| compound | symmetry | case | functional | remark | result |
|---|---|---|---|---|---|
| MgNZr2 | No. 166 | - | DFT (r2SCAN) | - | formation energy from the elements -0.97 eV/atom |
| AlMgO4Sc | No. 160 | - | DFT (r2SCAN) | - | net spin moment 0.00 μB/atom |
| CoLi2O4Si | No. 33 | - | HSE06, on the structure from r2SCAN+U, of the electrons alone, at long wavelengths | - | birefringence 0.038; refractive index (RI) 1.693 |
| GeInTe3 | No. 148 | temperature: 600, bands: hse06, carriers: holes, doping: 19 | AMSET without the carriers' screening of phonons (r2SCAN's bands fitted to HSE06's, with spin-orbit coupling) | - | AMSET-calculated hole mobility μ_h at 600 K 48 cm² V⁻¹ s⁻¹; AMSET-calculated p-type mobility at 600 K along the axis with the second-highest mobility 69 cm² V⁻¹ s⁻¹; ratio of POP to total scattering rate for holes in the pristine crystal at T = 600 K 93 %; intrinsic hole–polar-phonon scattering rate at 600 K 79.5 per ps; AMSET carrier mobility at a p-type doping level of 10¹⁹ cm⁻³ and T = 600 K 37 cm² V⁻¹ s⁻¹; AMSET electrical conductivity at 600 K for a hole concentration of 10¹⁹ cm⁻³ 59 S/cm |
| Cu2GeTe3 | Imm2 | - | r2SCAN+rVV10 | - | theoretical electronic band gap 0.00 eV |
| CaI4Sn | No. 12 | - | strained cells' stresses (r2SCAN+rVV10) | - | P-wave modulus (AMSET input) 25 GPa |
| Cs2Mg2Te3 | C2/m | - | r2SCAN+rVV10 with independent particles and HSE06's gap, where absorption reaches 1 per μm | by direct transitions alone, 0.73 eV above the indirect gap | threshold energy hν for an absorption coefficient of 1 per micron 3.27 eV |
| NaCl-type AsPa | - | (100)-oriented surface | DFT (r2SCAN) | - | work function φ 3.18 eV |